compound	system	theory	remark	surface-normal component of the infrared intensity per cell [km/mol]
amorphous SiO2 surface with 4.1 OH groups per nm²	band of the symmetric C-H stretch of CH2 bonded to two C (one mode per cell) at the reacting site before the step O-H* + O-Ru(EtCp)* → (O)2Ru* + EtCpH (earlier: Ru(EtCp)(dmpd) binds at O-H and loses dmpd as Hdmpd; dmpd = 2,4-dimethylpentadienyl), 1.5 nm² per periodic cell	r²SCAN+rVV10	not checked against measurements; one small patch, and a learned potential made the glass	4.6
β-Si3N4(0001) (NH2: 6.0 nm⁻², NH: 6.0 nm⁻²)	band of the skeletal bend at CH bonded to two C (mixed with the C-C stretch of CH bonded to two C; the highest in wavenumber of 3 such; 2 modes per cell) at the reacting site after the step N-H* + SiPh(OMe)3 → N-SiPh(OMe)2* + MeOH, 1.5 nm² per periodic cell	r²SCAN+rVV10	not checked against measurements; the product may have lower forms	0.7
pristine Ru(0001) slab	band of the rock of CH3 bonded to Pt (6 modes per cell) at the reacting site after the step Pt(MeCp)Me3 → C9H15Pt* + H* (Pt(MeCp)Me3 dissociates at a C-H bond of the ring's methyl), 1.0 nm² per periodic cell	r²SCAN+rVV10	not checked against measurements; the product may have lower forms	8.7
Si(100)-(2×1):H with one H bonded to each Si of every dimer	band of the C-C stretch of CH bonded to two C (mixed with the bend of CH bonded to two C; the 3rd highest in wavenumber of 3 such; one mode per cell) at the reacting site after the step Si-H* + CoCp2 → Si-C5H5* + CoH(C5H5), 1.2 nm² per periodic cell	DFT-PBEsol	not checked against measurements; the product may have lower forms	0.0